First-principles data

crystal  symmetry  system  theory  remark  FWHM at 0 K of the luminescence from electron capture by a centre of charge +2 [eV]  FWHM at 0 K of the luminescence from hole capture by a centre of charge +1 [eV]
wurtzite GaN  P63mc  As on N's site next to As on N's site, net spin 0 μB at charge +2 and 1 μB at charge +1  HISS  such values missed their lab check  0.45  0.37